Computed values

* Rb2Pb2Te3 [C2/c], neutral Te vacancy, Te-rich: r²SCAN+rVV10 formation enthalpy 2.3 eV
* RaIn2P2 [P6_3/mmc]: HSE06 ΔHf -0.6 eV atom⁻¹
* Ga4SnSb2Te [I-4]: the study of doping limits (r²SCAN+rVV10, against HSE06's band edges) p-type dopability limit above the valence band edge 0.08 eV, depth of the n-type pinning level below the bottom of the conduction band 0.48 eV
* CaZn2F6 [Pnma], (201) surface: r2SCAN surface energy γ 0.6 J/m²
* LuZnFeO4 [P2/m]: HSE06 maximum magnetic moment on an individual atom 3.91 Bohr magnetons, magnetic polarization J 0.00 T, lowest energy among non-FM spin configurations, referenced to FM -92 meV per magnetic atom
* Y15FeGe16O56 [Cm]: r2SCAN volume per atom 11 A^3/atom
* Cs2PSe5 [P-1]: r²SCAN+rVV10 volume per atom 35 A^3/atom
* B2 ScPt [Pm-3m]: r²SCAN+rVV10 D_calc 11.37 g/cm^3, energy relative to competing phases 12 meV atom⁻¹, atomisation energy per atom 6.45 eV atom⁻¹, D(EF) 0.54 per eV per atom
* CdAsP [Pna21]: r²SCAN+rVV10 ΔHf -0.1 eV atom⁻¹
* CaNi3ZnAl [P-62m]: r2SCAN volume per atom 15 A^3/atom
* Bi2SnSe4 [R-3m]: G0W0@r²SCAN (with r²SCAN's spin-orbit coupling added) calculated minimum direct band gap (G0W0+SOC) 0.29 eV, calculated energy difference between the lowest direct and fundamental quasiparticle gaps (G₀W₀ including spin–orbit coupling) 0.00 eV
* (130)-oriented Ti4BeN2 surface [Cmcm]: the study of adsorption in HSE06 (starting from r²SCAN's structures) Cl adsorption energy (HSE06) -2.744 eV
* stannite CuZn2InS4: r²SCAN+rVV10 net magnetization 0.0 Bohr magnetons per atom
* ZrGe2O6 [P-31m]: r²SCAN+rVV10 volume per atom 10 A^3/atom
* TbNiGe2 [Cmcm]: r2SCAN average energy of a set of vacancies 1.34 eV
* Ca13Ir2 [P-1]: r2SCAN D_calc 2.61 g/cm^3, energy relative to competing phases 17 meV atom⁻¹, atomisation energy per atom 2.93 eV atom⁻¹, D(EF) 0.77 per eV per atom
* (100)-oriented Er3InS6 surface [Pnnm]: r2SCAN (remark: 4f levels left out) valence band maximum below the vacuum level 6.0 eV
* Na2Mn3O7 [P-1]: HSE06 (remark: the magnetic order is undecided) maximum magnetic moment on an individual atom 2.54 Bohr magnetons, magnetic polarization J 0.00 T
* TiGeO4 [P-42_1m]: an optimally tuned hybrid (PBE-based) tuned short-range exact-exchange admixture 23.9 %, spread of the Wannier function used for tuning 0.93 Å²
* YZr5N4 [C2/m]: PBEsol calculated VBM–CBM gap 0.0 eV
* Co2PS3 [P2_1]: r2SCAN D_calc 4.99 g/cm^3, energy relative to competing phases 36 meV atom⁻¹, atomisation energy per atom 4.12 eV atom⁻¹, D(EF) 0.22 per eV per atom
* ZrSiPo [P4/nmm]: r2SCAN volume per atom 25 A^3/atom
* Co21Al2B6 [Fm-3m]: r2SCAN bulk modulus B 231 GPa
* (101)-oriented Ba6Y2Ga4O15 surface [P2/c]: r2SCAN (remark: perhaps lowered by a distortion) surface energy γ 0.9 J/m²
* (100)-oriented wurtzite-derived CdGeN2 surface: HSE06, as a correction to r²SCAN+rVV10 HSE06-calculated ionization energy (IE) 6.40 eV, E_vac − EC (HSE06) 4.09 eV
* SrMn2P2 [I4/mmm]: r²SCANh net magnetization 0.0 Bohr magnetons per atom
* Hf3TiN2 [C2/m], (001) surface: r2SCAN surface energy γ 2.3 J/m²
* (001)-oriented Ir2NiSi surface [I4/mcm]: r2SCAN surface energy γ 2.7 J/m²
* NaZr4Se8 [R-3m]: r2SCAN bulk modulus B 25 GPa
* PtVO4 [I4_1md]: HSE06 maximum magnetic moment on an individual atom 0.83 Bohr magnetons, magnetic polarization J 0.00 T, lowest energy among non-FM spin configurations, referenced to FM -3 meV per magnetic atom
* (114)-oriented HfTi2Al5 surface [I4/mmm]: r2SCAN surface energy γ 1.7 J/m²
* (001)-oriented AgAu5 surface [Cm]: r2SCAN surface energy γ 0.9 J/m²